crystal, system, method, remark, result
gaseous SbH(iPr)2, name: hydridodiisopropylantimony, ωB97M-V//ωB97X-D3(BJ), the ion is at best metastable, antimony 5p content of the orbital containing the added electron in the relaxed negative ion 48 %; carbon 2p content of the orbital containing the added electron in the relaxed negative ion 20 %; hydrogen 1s content of the orbital containing the added electron in the relaxed negative ion 12 %; carbon 2s content of the orbital containing the added electron in the relaxed negative ion 8 %; share of the attached electron's orbital in the relaxed anion not accounted for by the isolated atoms' occupied shells 10 %; root-mean-square radius of the excess electron's orbital at the optimized anion geometry 2.4 Å
gaseous SbCl2(NHtBu), name: (tert-butylamido)dichloroantimony, ωB97M-V//ωB97X-D3(BJ), -, antimony 5p content of the orbital containing the added electron in the relaxed negative ion 74 %; nitrogen 2p content of the orbital containing the added electron in the relaxed negative ion 12 %; chlorine 3p content of the orbital containing the added electron in the relaxed negative ion 9 %; root-mean-square radius of the excess electron's orbital at the optimized anion geometry 2.0 Å
gaseous SbMe2(NHtBu), name: (tert-butylamido)dimethylantimony, ωB97M-V//ωB97X-D3(BJ), the ion is at best metastable, antimony 5p content of the orbital containing the added electron in the relaxed negative ion 57 %; nitrogen 2p content of the orbital containing the added electron in the relaxed negative ion 17 %; carbon 2p content of the orbital containing the added electron in the relaxed negative ion 10 %; root-mean-square radius of the excess electron's orbital at the optimized anion geometry 2.3 Å